Simulation summary

r2SCAN meta-GGA predicts that half-Heusler NiMgSb has a formation energy of -0.44 eV per atom. r²SCAN+U predicts that Co3C2O10Se2 in No. 12 has a magnetic moment of 0.00 μB per atom.